Simulation summary

CVMo in P-3m1, 4 + 4 superlattice; DFT-PBEsol; DOS within ~0.4 eV of EF: 0.562 states/eV per atom
trigonal NbMo₂ in P3̄m1; DFT-PBEsol; DOS within ~0.4 eV of EF: 0.546 states/eV per atom; arithmetic mean of the Voigt and Reuss shear moduli: 102.6 GPa; VRH Young's modulus: 270.5 GPa; second-order elastic constant C11: 378.4 GPa; second-order elastic constant C12: 173.8 GPa; second-order elastic constant C13: 194.3 GPa
titanium tin carbide MAX phase; DFT-r2SCAN; DOS within ~0.4 eV of EF: 0.467 states/eV per atom
cubic Zr₄C in Pm3̄m; HSE03; DOS within ~0.4 eV of EF: 0.998 states/eV per atom
white tin (elemental tin); rSCAN; DOS within ~0.4 eV of EF: 0.446 states/eV per atom
tetragonal MnCuCo₄Sn₂ in P4/mmm, 2/2 SL; DFT-PBEsol; DOS within ~0.4 eV of EF: 0.981 states/eV per atom; near-EF spin polarization: -18.59 %; maximum local spin moment: 3.020 μB
tetragonal LaYC₄ in P4/nmm, 2/2 SL; DFT-r2SCAN; DOS within ~0.4 eV of EF: 0.270 states/eV per atom
PdPtTe2 in P-3m1, 3 + 3 superlattice; DFT-PBEsol (remark: doubtful: the k-mesh, or the interpolation on it, may be too coarse); DOS within ~0.4 eV of EF: 0.540 states/eV per atom
Ti2Si in I4/mcm; DFT (LDA); DOS within ~0.4 eV of EF: 0.704 states/eV per atom
orthorhombic TiB (titanium monoboride) in Pnma; vdW-DF2; DOS within ~0.4 eV of EF: 0.575 states/eV per atom
monoclinic Zr₂TeSe in P2₁/c, 2/2 SL; r2SCAN-L; DOS within ~0.4 eV of EF: 0.454 states/eV per atom
rhombohedral TiVN₂ in R3̄m, 1/1 SL; LAK; DOS within ~0.4 eV of EF: 0.589 states/eV per atom